DFT results

With r2SCAN, we obtain for Ni2In2O7 (Fd-3m) a formation energy per atom of -1.4 eV/atom.
With r2SCAN, we obtain for the (10-2) face of CeGe7O16 (C2) a surface energy of 1.1 J m⁻².
With optB86b-vdW, we obtain for NbTe2 (Cmc2_1) a ρ_calc of 7.26 g/cm^3, a formation energy ΔEcp relative to the most competing phases of 6 meV atom⁻¹ and a density of states at the Fermi level of 0.39 per eV per atom. Measurements on NbTe2 (C2/m) find a density of 7.6 g/cm³.
Calculations on WSnNaRb2Cs2O3F9 (R3m) with r2SCAN yield a bulk modulus K of 27 GPa.
With r2SCAN, we obtain for IrCdSr2O6 (P2_1/c) a magnetization M of 0.0 μB/atom.
Calculations on CuNi6Mn4Ge6 (Im-3m) with r2SCAN yield a volume per atom of 13 Å3/atom.
Calculations on Zr7Ni4As8 (Pm) with r2SCAN-L yield a volume per atom of 18 Å3/atom.
Calculations on the (131) face of AlZr3Ge2Si3 (Cmcm) with r2SCAN yield a surface energy of 1.7 J m⁻².
With r2SCAN, we obtain for Cu5La3 (Cmcm) a volume per atom of 22 Å3/atom.
With r2SCAN, we obtain for the (100) face of Al5Ti3 (C2/m) a surface energy of 1.6 J m⁻².
Calculations on BaLa2O4 (P1) with HSE06 yield a volume per atom of 20 Å3/atom.
Calculations on TiZr2O6 (P321) with r2SCAN yield a bulk modulus K of 194 GPa.